Compound & Symmetry & System & Method & γ$_{surf}$ [J/m2] \\
\hline
YTcRu & Ima2 & (011) surface & r2SCAN & 1.96 \\
SrLaNb$_2$O$_3$N$_3$(001) surface & Pmc2$_1$ & - & r2SCAN & 1.45 \\